DFT results

formula, symmetry, system, theory, remark, result
tetragonal Zr₃Se₂, I4/mmm, -, rVV10, -, C33 53.58 GPa; C44 33.26 GPa; polycrystalline Poisson's ratio ν (Hill average) 0.220; aggregate compressional wave velocity VP 4.351 km/s; polycrystalline transverse sound velocity 2.608 km/s; ΘD (elastic) 304.2 K
triclinic ordered Ba₀.₅Sr₀.₅HBr₂, P1, "P1 configuration, 67% heteroatomic pairs", r2SCAN, -, electron band mass 0.78 m_0
FePdS2, P-6m2, -, HSE06, -, DOS within ~0.2 eV of EF 0.316 states/eV per atom; spin polarization near the Fermi level 61.04 %; G_VRH 31.47 GPa; isotropic Young's modulus in the Voigt–Reuss–Hill (VRH) scheme 82.29 GPa; C11 83.15 GPa; C12 31.19 GPa
CsLiO2, C2/c, -, r2SCAN, -, mh* (harmonic average over directions) 2.454 m_0
trigonal RuRh₃Co₂, P3m1, -, PET-OMat-S (machine-learned potential), -, volume 13.1 Å³/atom
monoclinic Pb₃O₂Br₂, C2/m, -, r2SCAN, -, mh* (harmonic average over directions) 0.714 m_0
cubic IrSn₂, Fm-3m, (001) in-plane biaxial strain of -0.8%, LDA, -, DOS within ~0.2 eV of EF 0.453 states/eV per atom; ⟨vF⟩ 7.326 10⁵ m/s
CdCo2AsP, I4mm, -, r2SCAN, doubtful: it includes the strain energy of another functional's geometry, ΔEf -0.12 eV per atom
trigonal ScAl₄B₃N₈, P3m1, -, rev-vdW-DF2, -, volume 8.1 Å³/atom
hexagonal CaRh₃Ge₂, P6/mmm, -3% uniaxial strain parallel to [0001], HSE06, -, volume 16.9 Å³/atom
orthorhombic ordered Ta₀.₆Nb₀.₄C, Immm, -, HSE06, doubtful: it includes the strain energy of another functional's geometry, ΔEf -0.73 eV per atom
trigonal Pb₃In₂Zn₂P₄, P-3m1, -, AM05, doubtful: it includes the strain energy of another functional's geometry, ΔEf -0.05 eV per atom